At the PBEsol level, SnSi₆C (010) in Cm, no. 8 (slab thickness = 5.5 Å) shows an ionization energy of 4.9 eV. At the MS1 level, a free-standing 2D crystal of Tl₂O₂ClBr in Pmm2, no. 25 (2-layer stack) (remark: doubtful) shows an ionization energy of 7.6 eV. At the r2SCAN+rVV10 level, GeSi₅ (010) in P2₁/m, no. 11 (H-terminated 7.7 Å slab) shows an ionization energy of 4.8 eV. According to HSEsol, substitutional Ge on the Sn site in a sheet of SnPtO₄ (16.7% Ge-doped) has an ionization energy of 8.7 eV. At the r2SCAN level, Y₂Te₃ (001) in Fddd, no. 70 (slab thickness = 12.9 Å) shows an ionization energy of 5.2 eV. According to HISS, YMoN₃ (010) in P2₁/m, no. 11 (slab thickness = 5.4 Å) has an ionization energy of 5.1 eV. According to PBEsol+SOC, UAsTe (100) in P4/nmm, no. 129 (slab thickness = 4.1 Å) (remark: doubtful) has an ionization energy of 5.0 eV. According to PBEsol+D3, InAl₃P₂Sb₂ (11-20) in R3m, no. 160 (slab thickness = 8.4 Å) has an ionization energy of 5.0 eV. At the rVV10 level, a sheet of ThSe2Cl2 in C2/m (2 layers) shows an ionization energy of 5.9 eV. According to SOGGA, HgPb₂Br₄ (001) in C2/m, no. 12 (slab thickness = 21.7 Å) has an ionization energy of 6.4 eV. At the BLYP level, a slab cut parallel to the (11-20) plane of Sr₂BiI (ca. 10 Å thick, in the ordered crystal's own setting) shows an ionization energy of 2.9 eV. At the HISS level, Tl₂Cu₂SnSe₄ (110) in Fmm2, no. 42 (slab thickness = 4.0 Å) shows an ionization energy of 6.1 eV. According to r2SCAN+rVV10, Y₂CS (11-20) in P6₃/mmc, no. 194 (slab thickness = 3.7 Å) has an ionization energy of 3.3 eV. According to PBE0@PBE, the (111) surface of vacancy-ordered double perovskite Cs2TeCl6 in Fm-3m (6.0 Å film) has an ionization energy of 6.9 eV. At the HSE06 level, Li₅ReN₄ (010) in Pmmn, no. 59 (slab thickness = 6.7 Å) shows an ionization energy of 4.6 eV. At the PBEsol level, the (10-10) surface of CaLa2ZrO6 in R-3 (5.2 Å film) shows an ionization energy of 4.8 eV. At the PBEsol level, In₂Ga₂P₃As (11-20) in P3m1, no. 156 (slab thickness = 4.0 Å) shows an ionization energy of 5.6 eV. At the HSE06 level, the (010) surface of MgCd2Se3 in Imm2 (19.2 Å film) shows an ionization energy of 6.6 eV. According to PBEsol, CsO₃ (100) in P2₁/c, no. 14 (slab thickness = 11.6 Å) has an ionization energy of 3.7 eV. As measured, CaF2 (Fm-3m) has an ionisation energy of 11.96 eV (printed as work function, Fermi energy plus half the gap). At the HSE06 level, fluorite CaF₂ (311) (slab thickness = 21.2 Å) shows an ionization energy of 8.8 eV. At the vdW-DF2 level, CaMgTaN₃ (100) in P2₁/m, no. 11 (slab thickness = 11.5 Å) shows an ionization energy of 2.7 eV. At the vdW-DF-cx level, the (010) surface of BaHOCl in Pnma (7.1 Å film) shows an ionization energy of 5.3 eV. According to vdW-DF3-opt2, Ba₂V₂O₇ (110) in C2/m, no. 12 (slab thickness = 18.5 Å) has an ionization energy of 5.8 eV. According to r2SCAN+rVV10, a free-standing 2D crystal of AgInP₂Se₆ in P-31c, no. 163 (2-layer stack) has an ionization energy of 5.7 eV. According to HSE06, RhTaO₄ (001) in P2/c, no. 13 (slab thickness = 10.2 Å) has an ionization energy of 6.9 eV. At the vdW-DF-C09 level, a sheet of GeTe in P3m1 (1 layer) (remark: doubtful) shows an ionization energy of 5.3 eV. At the r2SCAN level, the (001) surface of scheelite-type ScVO4 in I41/a (5.3 Å film) shows an ionization energy of 8.2 eV. According to HSE06, Ba₂GaSe (001) in Cmcm, no. 63 (slab thickness = 4.5 Å) (remark: doubtful: this k-mesh is coarse for a metal) has an ionization energy of 2.1 eV. At the r2SCAN level, NiGaO₃ (001) in R-3, no. 148 (slab thickness = 8.8 Å) shows an ionization energy of 5.7 eV. At the r2SCAN level, UPO₄Cl (001) in Cmcm, no. 63 (slab thickness = 7.0 Å) shows an ionization energy of 5.5 eV. According to HSEsol, the (010) surface of BaMo2F8 in Immm (8.3 Å film) (remark: not the ground state) has an ionization energy of 6.4 eV. At the PBEsol level, a slab cut parallel to the (010) plane of Ca₂MnO₄ (around 14 Å in thickness, indices relative to the ordered structure's axes, outermost Ca exchanged for Mg) shows an ionization energy of 5.6 eV.